1. ScCoSn4 [I4/mcm, #140]: r²SCAN first-neighbor distance r(Co–Sn) 2.73 Å, first-neighbor distance r(Sc–Sn) 3.03 Å
2. Ba2MgPd4Sb3 [P-4m2, #115]: r²SCAN heat of formation -0.87 eV atom⁻¹
3. ZrTi2O6 [Cm, #8]: r²SCAN splitting of the top two valence bands 0.14 eV
4. NaPrP2S6 [P21/c, #14]: r²SCAN density-of-states mass of conduction electrons 4.2 m0, electron effective density of states (Nc) at 300 K 2.1e+20 cm^-3, gap to the next-higher conduction band 0.00 eV, mh* 2.5 m0, valence-band density-of-states effective mass 5.1 m0, valence band effective density of states Nv at 300 K 2.9e+20 cm^-3
5. Na2Cu2ZrSe4 [C2/m, #12]: r²SCAN optical reflectivity R at 450 nm 26 %, optical reflectivity R at 550 nm 32 %, optical reflectivity R at 633 nm 39 %, optical reflectivity R at 650 nm 39 %
6. Cu2Mn(PO4)2 [P1, #1]: r2SCAN+U largest spin magnetic moment in an atom-centered sphere 4.16 Bohr magnetons
7. Co2HfGa [P4/mmm, #123]: r²SCAN ⟨V_Bader⟩(Co) 14.1 Å3, ⟨V_Bader⟩(Hf) 12.5 Å3, ⟨V_Bader⟩(Ga) 13.7 Å3
8. Tc2SbO6 [C2/c, #15]: r²SCAN calculated band gap including spin-orbit coupling 0.00 eV